DFT results

Task: estimate the HSE06-D3//r2SCAN+rVV10 result for Al(NMe2)3 adsorbed on hydroxylated monoclinic ZrO2(-111), with 4.5 bridging OH per nm² (coverage 0.75 per nm², intact) (remark: not checked against measurements; counts from the monomer, though the vapour can be largely dimers; a bond of the surface opens).
Answer: E_slab+ads − E_slab − E_ads,free -3.69 eV

Task: estimate the r2SCAN+rVV10//rev-vdW-DF2 result for RuOF3 on the (0001) surface of ruthenium (remark: the same calculation in rev-vdW-DF2 missed its lab check).
Answer: chemisorption or physisorption energy (negative if bound) -5.13 eV and formation energy ΔEf with respect to solid ruthenium and gaseous HF, H2O and H2 -0.41 eV

Q: What does RPBE-D3//r2SCAN+rVV10 give for H2 on a Ge(100)-(2×1) slab whose dimer atoms each carry one Cl (not dissociated, surface concentration 0.78E14 cm-2) (remark: not checked against measurements)?
A: The E_slab+ads − E_slab − E_ads,free is -0.05 eV.

Q: What does RPBE//rev-vdW-DF2 give for HN(CH3)2 adsorbed on Si-terminated PtSi(011) (axes b < a < c) (remark: the same calculation in rev-vdW-DF2 missed its lab check)?
A: The chemisorption or physisorption energy (negative if bound) is -0.89 eV and the formation energy (gas-phase references: CH4, NH3, H2) is 1.31 eV.